* PbCrPaO6 in P312: DFT-HSE06 calculated smallest valence-to-conduction band separation at the same k-point 3.15 eV, calculated E_g^SOC 2.89 eV
* Zr3N4 in R-3m: DFT-HSE06 calculated smallest valence-to-conduction band separation at the same k-point 2.09 eV, calculated E_g^SOC 1.92 eV [experiment: Zr3N4 (cubic Th3P4 type, I-43d): band gap = 1.6 eV (direct; spectroscopy combined with theory, soft X-ray spectroscopy)]